Simulation summary

| Compound | Symmetry | System | Theory | Calculated VBM–CBM gap [eV] | measured |
|---|---|---|---|---|---|
| hexagonal O<sub>6</sub>Sc<sub>2</sub>SnZn | #187 | at 8 GPa | HSE06 | 1.61 | - |
| tetragonal CsMnP | #129 | no spin | PBEsol | 0.00 | - |
| full-Heusler AlFe<sub>2</sub>Ta | - | - | HSE06 | 1.84 | - |
| FeSe | P4/nmm | on the lattice of FeTe | LDA | 0.00 | - |
| tetragonal NbO<sub>6</sub>RuSr<sub>2</sub> | #87 | -1.5% biaxial strain in the (001) plane | rSCAN | 0.00 | - |
| D022 NbPd<sub>3</sub> | #139 | +1.6% biaxial strain in the (100) plane | PBE | 0.00 | - |
| rhombohedral NSeZr<sub>2</sub> | #166 | - | PBE | 0.00 | - |
| hexagonal BiLi<sub>3</sub> | #194 | - | PBEsol+D3(BJ) | 0.23 | BiLi3 (Fm-3m): band gap = 0.7 eV (thermal gap) |
| rhombohedral AsF<sub>4</sub>Na | #166 | - | HSE06@PBE | 5.37 | - |
| orthorhombic AuPd<sub>2</sub> | #63 | at 2 GPa | PBE | 0.00 | - |
| tetragonal K<sub>2</sub>O<sub>6</sub>SbTa | #123 | - | HSE06@PBE | 1.87 | - |
| rhombohedral KS<sub>2</sub>Sn | #166 | +3% uniaxial strain along [0001], other dimensions held | PBE | 0.00 | - |
| 3R-MoS2 | R3m | - | GW (G0W0@PBE) | 1.14 | - |
| InS | - | sheet, +1.6% uniaxial strain in its plane, at right angles to a shortest lattice vector, other dimensions held | PBEsol+D3(BJ) | 1.49 | - |
| rhombohedral AgAsBiI | #160 | - | LDA | 0.00 | - |
| As<sub>2</sub>Se<sub>3</sub> | - | two-dimensional (2D) nanosheet, +2.4% uniaxial strain in its plane, at right angles to a shortest lattice vector, other dimensions held | PBE0@PBE | 1.78 | - |